| compound | symmetry | theory | formation energy [eV per atom] |
|---|---|---|---|
| rhombohedral Nb₁₄Pd₇Mo₈Se₈S₃₂ | R3m | r2SCAN | -0.98 |